DFT results

compound; space group; case; method; result
WGeSi; -; thin (100)-oriented layer, ~8 Å thick, outermost Ge replaced by Pt; DFT-PBE; work function 4.83 eV
Ba2ZrTiO6; Fm-3m, no. 225; neutral zirconium vacancy, supercell size: 40 atoms, reference: pure elements; MACE-MPA-0 (machine-learned potential); defect formation energy 14.41 eV